Simulation summary

Formula  Space group  Method  B0 [GPa]
TcMoP2  P63/mmc  DFT (r2SCAN)  231